Calculated properties

tetragonal Sn2ScKO6 (space group P4/mmm) by CHGNet 0.3.0 (machine-learned potential) -> bulk modulus K 162 GPa